Computed values

At the HSE06 level, a (010) film of BiSb3Te6 (about 8 Å thick (on the ordered crystal's own axes), with S for the outermost Te) shows an electron affinity (EA) of 4.23 eV. At the PBEsol level, Sc3In2Al2N7 [R-3m] shows a ΔEf of -1.18 eV/atom. According to PBEsol, H6 K2 Li1 Rh1 [Fm-3m] has a ΔEf of -0.37 eV/atom. According to r²SCAN, Ba1 P1 Zn1 [C2/m] has a density of states N(E) averaged over approximately EF ± 0.2 eV of 0.210 states/eV per atom. According to r2SCAN+D3(BJ)-ATM, the (001) surface of CuZrF6 [C2/m] (12.4 Å film) has an ionization potential of 8.02 eV. At the r²SCAN level, the As2 Pt1 Rb4 (11-20) surface [R-3m] (8.7 Å slab) shows a vacuum work function of 2.28 eV. According to r²SCAN, Zr2Ni2Au [P4/mbm] has a ΔEf of -0.57 eV/atom. According to r²SCAN, Pd substituting for Co in B2 CoGa [Pm-3m] (1 in 16) (remark: doubtful: the cells may be in different spin or electronic states, so their differences needn't come from the stated change) has an energy of substitution of -0.87 eV. According to LDA, a nanosheet of H3 Hg1 P1 [P21/m] (layer count 2) has an electron affinity (EA) of 3.11 eV. At the LDA level, P-site Ir in Ag3 P1 S4 [Pmn21] (1 out of 4) (remark: doubtful: it includes the strain energy of another functional's geometry) shows an energy of substitution of 2.03 eV. According to r2SCAN+SOC, the Mg1 Pt1 Rh1 Sc1 (110) surface [F-43m] (4.5 Å slab) has a density of states N(E) averaged over approximately EF ± 0.2 eV of 0.334 states/eV per atom. According to HSE06, Cr-site Si in Cr1 Ir3 [Pm-3m] (1 out of 8) has a density of states N(E) averaged over approximately EF ± 0.4 eV of 0.521 states/eV per atom, a DOS spin polarization near EF of 36.54 % and a largest local spin magnetic moment μ_spin of 2.999 μB. According to N12, the In1 Pd3 Sn1 (100) surface [C2/m] (19.4 Å slab) has a density of states N(E) averaged over approximately EF ± 0.2 eV of 0.345 states/eV per atom. At the BEEF-vdW level, Pt-site Co (site 5 of 6) in Pd4 Pt6 Si5 [C2] (1 out of 12) shows a density of states N(E) averaged over approximately EF ± 0.4 eV of 0.367 states/eV per atom. At the PBEsol level, a neutral Cd vacancy defect (site 2 of 4) in Cd4 S3 Se1 [P3m1] (32-atom supercell, referenced to the pure elements) shows an energy of formation of 3.31 eV. According to OFR2, a neutral In vacancy (site 1 of 2) in ScInGaN3 [C2] (36-atom cell, from the pure elements) (remark: doubtful: it includes the strain energy of another functional's geometry) has an energy of formation of 4.56 eV.